Computed values

LiAg3I4 (No. 12) by HSE06 → calculated bandgap 2.34 eV